formula; case; functional; remark; result
Si0.5Ge0.5(100)-(2×1):Cl with one Cl per dimer atom; "Si atom (in H2ISi; bonded to 2 H and I, and to Cl of the surface) of reacted SiH2I2 (split into ClH2ISi (with Cl from the slab, with no bond to the surface) and I (on Ge)), surface coverage 0.82 nm⁻²"; r2SCAN ΔSCF on r2SCAN+rVV10 geometries; "not checked against measurements; one random arrangement of the alloy; other products may be lower"; "Si 2p3/2 XPS chemical shift vs. Si bonded to 2 H and 2 I in SiH2I2 vapor -0.74 eV; Si 2p3/2 core-level shift in the initial-state approximation, referenced to Si with 2 H and 2 I bonded neighbours in gaseous SiH2I2 0.09 eV; final-state (relaxation) contribution to the Si 2p3/2 binding-energy shift vs Si bound to 2 H and 2 I in gaseous SiH2I2 -0.83 eV"
Ir(111)-(2×2) with 0.25 ML of O in fcc sites; Si atom (bonded to 3 H, and to Ir of the surface) of intact adsorbed SiH3, surface coverage 0.98 nm⁻²; PBEsol ΔSCF on r2SCAN+rVV10 geometries; "not checked against measurements; at best metastable, as a reacted form is lower"; XPS chemical shift of Si 2p3/2 vs. Si bonded to 4 H in SiH4(g) (adsorbate-free surface work function added) -2.62 eV
bixbyite (Ia-3) In2O3 with a hydroxylated (111) face carrying bridging OH at an areal density of 3.4 nm⁻²; "Si atom (in C3H9Si; bonded to 3 C, and to O of the surface) of reacted SiMe3Cl (split into C3H9Si (on O) and Cl (on In)), surface coverage 0.56 nm⁻²"; PBEsol ΔSCF on r2SCAN+rVV10 geometries; "not checked against measurements; other products may be lower"; core-level shift (CLS) of Si 2p3/2 relative to the Si atom with 3 C and one Cl as nearest neighbors in the free Me3SiCl molecule -2.63 eV
hydroxylated α-Al2O3(0001) (15.3 bridging OH/nm²); "Si atom (in SiH2; bonded to 2 H, and to 2 O of the surface) of the adsorbed product of the step O-H* + O-SiH3* → (O)2SiH2* + H2 (earlier: SiH3(NiPr2) binds at O-H and loses NiPr2 as HNiPr2), surface coverage 0.73 nm⁻²"; r2SCAN ΔSCF on r2SCAN+rVV10 geometries; "not checked against measurements; the product may have lower forms"; "chemical shift of the silicon 2p3/2 binding energy relative to silicon bound to 3 H and N in SiH3(NiPr2) vapour -0.91 eV; initial-state part of the Si 2p3/2 binding-energy shift relative to Si bonded to 3 H and N in gas-phase SiH3(NiPr2) -0.16 eV; relaxation part of the Si 2p3/2 core-level binding-energy shift relative to Si with 3 H and N neighbors in isolated gas-phase SiH3(NiPr2) -0.75 eV"
clean (10-10) surface of wurtzite ZnO; "Si atom (in SiH2; bonded to 2 H, and to 2 O of the surface) of the adsorbed product of the step SiH3* → SiH2* + H* (earlier: SiH3(NiPr2) dissociates at its bond to NiPr2), surface coverage 0.75 nm⁻²"; HSE06 ΔSCF on r2SCAN+rVV10 geometries; "not checked against measurements; the product may have lower forms"; chemical shift of the silicon 2p3/2 binding energy relative to silicon bound to 3 H and N in SiH3(NiPr2) vapour 0.15 eV
bare Ge(100), with buckled dimers (p(2×2)); "Si atom (in Cl5Si2; bonded to 3 Cl and Si) of reacted Si2Cl6 (split into Cl5Si2 (on Ge) and Cl (on Ge)), coverage 0.78 per nm²"; HSE06 ΔSCF on r2SCAN+rVV10 geometries; "not checked against measurements; other products may be lower"; ΔE_B(Si 2p3/2) relative to Si coordinated by 3 Cl and one Si in Si2Cl6 gas -1.62 eV
bare, unpassivated (001) surface of the C54 polymorph of TiSi2; "Si atom (in CH3Cl2Si; bonded to C and 2 Cl, and to Si of the surface) of reacted SiMeCl3 (split into CH3Cl2Si (on Si and Ti) and Cl (on Ti)), surface coverage 0.64 nm⁻²"; PBEsol ΔSCF on r2SCAN+rVV10 geometries; "not checked against measurements; the thin slab distorts; the surface is metastable, as it has a lower form; other products may be lower"; core-level Si 2p3/2 binding-energy shift (relative to Si bonded to C and 3 Cl in gaseous SiMeCl3, after adding the adsorbate-free surface's work function) -3.52 eV
α-cristobalite SiO2(101) with 4.9 single silanols per nm²; "Si atom (in C4H12NOSi; bonded to H, O and N, and to O of the surface) of the adsorbed product of the step O-SiH2(NHtBu)* + OH → O-SiH(NHtBu)(OH)* + H (earlier: SiH2(NHtBu)2 binds at O-H and loses NHtBu as tBuNH2), coverage 0.61 per nm²"; r2SCAN ΔSCF on r2SCAN+rVV10 geometries; "not checked against measurements; the product may have lower forms"; "core-level Si 2p3/2 binding-energy shift (relative to Si bonded to 2 H and 2 N in gaseous SiH2(NHtBu)2) 1.42 eV; initial-state part of the Si 2p3/2 shift (relative to Si bonded to 2 H and 2 N in gaseous SiH2(NHtBu)2) 1.74 eV; final-state (screening) part of the Si 2p3/2 shift (relative to Si bonded to 2 H and 2 N in gaseous SiH2(NHtBu)2) -0.32 eV"
clean GaN(10-10); Si atom (bonded to N and 3 C) of intact adsorbed SiMe3(NMe2), surface coverage 1.01 nm⁻²; PBEsol ΔSCF on r2SCAN+rVV10 geometries; "not checked against measurements; at best metastable, as a reacted form is lower"; Si 2p3/2 binding energy shift with respect to Si bound to one N and 3 C in gaseous (dimethylamino)trimethylsilane 0.26 eV